Calculated properties

r²SCAN+rVV10 with HSE06 band edges predicts that the 1T-TaS2/monolayer MoTe2 junction (remark: this method failed a lab check: a barrier's change between two contacts, against spectra) has an electron barrier height of 1.158 eV and a hole barrier height of 0.218 eV.